DFT results

Ba4Sb4Se11 (space group Pnnm); PBE0; bandgap calculated with the PBE0 hybrid functional: 2.29 eV
CaHgO2 (space group R-3m); PBE0; bandgap calculated with the PBE0 hybrid functional: 4.56 eV
CsYI4 (space group C2/c); PBE0; bandgap calculated with the PBE0 hybrid functional: 4.68 eV
YSb3O9 (space group P21/m); PBE0; bandgap calculated with the PBE0 hybrid functional: 4.11 eV
Ba2Hf7O16 (space group R-3); PBE0; bandgap calculated with the PBE0 hybrid functional: 6.46 eV